- clean Mo(110), reaction MoOCl4 → MoCl4* + O*, 1.12 nm² periodic slab model: rev-vdW-DF2//r2SCAN+rVV10 (remark: r2SCAN+rVV10 missed its lab check on barriers; a higher saddle may lie on the way; a structure isn't fully relaxed; an unconfirmed saddle) transition-state level, with the zero of energy at the separated reactants -5.66 eV
- InGaZnO₄ with an amorphous structure, O atom (bonded to 2 In and 1 Ga; 3.13 Å from the defect) at an O vacancy holding two H (charge 0; as two H on metals; the missing O was bonded to 1 In, 1 Ga and 1 Zn; nearest metals Ga at 1.8 Å, Zn at 2.2 Å, In at 2.3 Å, Zn at 2.8 Å and Ga at 3.6 Å): r²SCAN (remark: such values missed their lab check; a learned potential made the glass; includes a lasting rearrangement of the glass) electric quadrupole coupling constant C_Q of the O-17 nucleus 6.54 MHz, EFG asymmetry parameter η 0.49